AlScYN3 (Imm2) by DFT (r2SCAN) -> directionally averaged hole effective mass (harmonic mean) 0.434 m_0
TiO2 (Fd-3m) by GFN1-xTB (tight binding) (remark: doubtful) -> directionally averaged hole effective mass (harmonic mean) 2.283 m_0 [expt.: TiO2 (anatase, I41/amd): hole mass 0.8 m_e (298 K)]
VScCa2O6 (I4/m), -1% biaxial strain parallel to (001) by r²SCAN+rVV10 (remark: doubtful) -> directionally averaged hole effective mass (harmonic mean) 0.730 m_0
ZnMgSi2N4 (P2_1) by PBE+D3 (remark: doubtful) -> directionally averaged hole effective mass (harmonic mean) 1.273 m_0
PbSiN2 (P3m1), -0.5% biaxial strain parallel to (0001) by r²SCAN+rVV10 -> directionally averaged hole effective mass (harmonic mean) 0.447 m_0, elastic strain energy 0.881 meV atom⁻¹, average in-plane stress (tensile positive) -1.880 GPa
MgSiO3 (R3c), +1.2% biaxial strain in the (0001) plane by RPBE -> directionally averaged hole effective mass (harmonic mean) 1.892 m_0
Bi2O2S (I4/mmm), in the unit cell of Bi2O2Se by DFT-PBE (remark: doubtful) -> directionally averaged hole effective mass (harmonic mean) 0.563 m_0
FeAsS (P2_1/c), strained +4.5% in shear between [100] and [010] by DFT-PBE (remark: doubtful) -> directionally averaged hole effective mass (harmonic mean) 1.657 m_0
Sc2InGaSe6 (R3) by rVV10 (remark: doubtful: the gap is so narrow that the bands may be inverted) -> directionally averaged hole effective mass (harmonic mean) 0.673 m_0
Hf2CaBaO6 (Pmm2) by DFT-PBE (remark: doubtful) -> directionally averaged hole effective mass (harmonic mean) 1.786 m_0
KMgYN2 (P-4m2), at 4 GPa by DFT (LDA) (remark: doubtful) -> directionally averaged hole effective mass (harmonic mean) 2.314 m_0
Zn3Mg2O5 (Imm2), -2.25% biaxial strain parallel to (001) by DFT (LDA) (remark: doubtful) -> directionally averaged hole effective mass (harmonic mean) 0.784 m_0
karrooite (MgTi2O5) (Cmcm) by optB88-vdW -> directionally averaged hole effective mass (harmonic mean) 1.073 m_0
SnHfSr3O7 (I4mm) by WC -> directionally averaged hole effective mass (harmonic mean) 1.329 m_0
Ga4InBN6 (P3m1) by DFT-PBEsol -> directionally averaged hole effective mass (harmonic mean) 0.570 m_0
Mg2GeSnO6 (R3) by DFT-PBE -> directionally averaged hole effective mass (harmonic mean) 1.927 m_0